First-principles data

* Ba$_{4}$BiTe$_{2}$Br (I4/mmm): DFT-r2SCAN E$_{form}$ -1.94 eV/atom
* TiPt$_{2}$Se$_{4}$Te$_{2}$ (P$\bar{3}$m1), uniaxially strained by -1% along [11$\bar{2}$0]: r²SCAN+D3(BJ) (remark: without LO-TO splitting) ω$_{max}$(Γ) 281 cm⁻¹
* TeO$_{3}$ (Pnma): DFT-PBEsol lattice parameter along the a axis 5.220 angstrom, unit-cell edge length b 7.286 angstrom, c-axis lattice parameter 5.033 angstrom, mass density 6.093 g/cm^3, average nearest-neighbor distance ⟨d$_{NN}$⟩ 1.927 angstrom [expt.: TeO3 (α): density 5.07 g/cm³]
* SrLu$_{2}$Se$_{4}$ (Fd$\bar{3}$m): DFT-PBEsol (remark: without LO-TO splitting) ω$_{max}$(Γ) 196 cm⁻¹
* HfTiCSi (Pmn2$_{1}$): optB88-vdW (remark: doubtful: it includes the strain energy of another functional's geometry) E$_{form}$ -0.49 eV/atom
* Cd$_{2}$Be$_{3}$S$_{3}$Se$_{2}$ (Imm2): PET-OMAD-S (machine-learned potential) bulk modulus B 72 GPa
* Zn$_{3}$Ga$_{3}$SbAs$_{2}$S$_{3}$ (Cm): PBEsol+D3(BJ) (remark: doubtful: it includes the strain energy of another functional's geometry) formation energy referenced to the R3m phases of ZnGaAsS and ZnGaSbS 1.864 meV per atom
* NbZrTa2N4 (Pmm2): optB88-vdW D(E) averaged from about 0.2 eV below to about 0.2 eV above E$_{F}$ 0.353 states/eV per atom